DFT results

PBEsol run on alpha-cristobalite SiO2 (101) surface carrying 4.9 × 10¹⁴ single silanols/cm², band of the O-H stretch of weakly hydrogen-bonded OH bonded to Si (2 modes per cell) at the reacting site before the step O-H* + HfCp(NMe2)3 → O-Hf(C5H5)(NMe2)2* + HNMe2, 1.6 nm² surface cell (remark: such values missed their lab check in r2SCAN+rVV10) finished: harmonic wavenumber (intensity-weighted mean) = 3492 cm-1
PBEsol run on Si(100)-(2×1), with one H on each dimer atom, band of the Si-H stretch of SiH bonded to three Si (one mode per cell) at the reacting site before the step Si-H* + Hf(NEtMe)4 → Si-NEtMe* + HfH(NEtMe)3, 1.2 nm² cell finished: harmonic wavenumber = 2095 cm-1